Computed values

compound	space group	case	functional	remark	formation energy [eV]
Ag2Cu3Al2	R3m	neutral point defect C_i, 28 atoms per supercell, pure elements as reference	DFT (r2SCAN)	-	1.7
Sr3MgY3S8	R-3m	neutral Sr vacancy, 30-atom cell, from the pure elements	DFT-PBEsol	-	2.8
BaPtIn5	P4/mmm	neutral point defect Pt_In (3-fold site), 28 atoms per supercell, pure elements as reference	PET-MAD-S 1.6 (machine-learned potential)	-	0.5
Ca2RhIn3	P6_3/mmc	neutral point defect v_Ca, 36 atoms per supercell, pure elements as reference	BEEF-vdW	doubtful: it includes the strain energy of another functional's geometry	1.8
Au3Ag2	I4/mmm	neutral point defect v_Au (next to 4 Ag and 8 Au), Ag-rich case, periodic cell with 25 atoms	r2SCAN+SOC	doubtful: it includes the strain energy of another functional's geometry	0.6
KCd2F5	Immm	neutral point defect v_F (3-fold site), 32 atoms per supercell, pure elements as reference	SevenNet-0+D3(BJ) (machine-learned potential)	-	3.2
Hg2Zn4S5Se	P3m1	neutral Hg vacancy (site 2 of 2), 36-atom cell, from the pure elements	rev-vdW-DF2	doubtful: it includes the strain energy of another functional's geometry	1.8
Ti3MoSi4	Cmc21	neutral Ti-on-Mo antisite, 32-atom cell, from the pure elements	DFT (r2SCAN)	-	-1.2
Ti7MoCN3	Cm	neutral point defect Mo_i, 36 atoms per supercell, pure elements as reference	DFT-PBEsol	-	3.9
FrCuCl3	C2/c	neutral point defect v_Cl (5-fold site), 30 atoms per supercell, pure elements as reference	DFT (LDA)	doubtful: it includes the strain energy of another functional's geometry	1.0
Pb3Cd5S6Te2	Cm	neutral point defect v_Pb (next to 1 S and 3 Te), 32 atoms per supercell, pure elements as reference	DFT (LDA)	doubtful: it includes the strain energy of another functional's geometry	1.4
Fe2Ni9Cu	P4/mmm	neutral Cu-on-Fe antisite, 48-atom cell, from the pure elements	MACE-MPA-0 (machine-learned potential)	-	0.5